Calculated properties

According to r²SCAN+rVV10, the reaction NMe2* → NMe* + CH3* (ligand's decomposition on a metal; following HNMe2 → NMe2* + H) on clean platinum (111) surface (1.07 nm² supercell) (remark: its electronic state is in doubt) has a R(N-C) in the transition-state geometry, bond broken of 2.05 Å and a lower-bound estimate of the transition structure's imaginary frequency of 634 cm^-1.